Calculated properties

Calculations on RbZn2(SeO3)2(OH) (No. 2) with r²SCAN yield a zz component of the Rb electric-field-gradient tensor in its principal axis system of 2.50 ×10²¹ V/m², an electric field gradient asymmetry η at the rubidium nucleus of 0.45, an absolute value of eQV_zz/h at the rubidium nucleus of 8.08 MHz, a highest NQR transition frequency for Rb of 4.17 MHz, a zz component of the H electric-field-gradient tensor in its principal axis system of 3.74 ×10²¹ V/m² and an electric field gradient asymmetry η at the hydrogen nucleus of 0.09. Calculations on PdP2O6 (C2/c) with r2SCAN+SOC yield a spin-splitting energy ΔE (VB) of 0.00 meV, a valence-band spin-splitting coefficient α of 0.00 eV Å, a conduction-electron spin splitting of 0.00 meV and a coefficient α of the linear-in-k spin splitting in the conduction band of 0.00 eV Å.